clean Ru(0001), reaction [C2H5O]* + Ru(EtCp)2 → EtCp* + [C2H5O]Ru(EtCp) (Ru(EtCp)2 = bis(ethylcyclopentadienyl)ruthenium) at a full inhibitor layer of ethanol (bound by EtOH → C2H5O* + ½ H2; 5.7 per nm²), less one molecule per cell,, 1.57 nm² periodic slab model by rev-vdW-DF2//r²SCAN+rVV10 (remark: not checked against measurements; the separated products may be too high) → energy of the separated products relative to the separated reactants 1.72 eV
bond scission of adsorbed SiH2F that gives SiH2* and F* on molybdenum (110) by optB88-vdW//rev-vdW-DF2 (remark: not checked against measurements) → ΔE of reaction with adsorbates at infinite separation 0.09 eV